At the PBE level, WAs2O7 (P21/c, no. 14) (biaxial ε_∥ = +0.8%, (010) plane) (remark: doubtful) shows a hole effective mass (harmonic mean over directions) of 2.175 m_0. According to PET-MAD-S 1.6 (machine-learned potential), TiZr3HfN5 (Cm, no. 8) has a mean atomic volume of 11.6 Å³ per atom. According to PET-OMAD-S+D3(BJ) (machine-learned potential), TeSe5 (C2) (at 1.5 GPa) (remark: without LO-TO splitting) has a top zone-centre optical mode of 213 1/cm. According to PBE+D3(BJ), Sb4Se3Te3 (C2/m, no. 12) (under 1.5 GPa pressure) has a maximum first-shell Te–neighbour separation r_max of 3.065 Å and a volumetric change of -3.443 %. At the PET-OMat-S (machine-learned potential) level, Co2RhRu (P4/mmm, no. 123) shows a bulk modulus B_0 of 172 GPa. At the PBEsol level, L12 Pb3La (biaxial ε_∥ = +2%, (001) plane) (remark: doubtful) shows an average Fermi velocity of 5.274 10⁵ m/s and an E_strained − E_unstrained of 4.331 meV per atom. According to PBE+D3(BJ), Mo3ReS8 (P-6m2) has a mean atomic volume of 17.1 Å³ per atom. At the PBE level, SnPb3Te4 (P4/mmm, no. 123) (+2.4% biaxial (001) strain at constant perpendicular cell length) (remark: doubtful) shows an E_strained − E_unstrained of 12.98 meV per atom.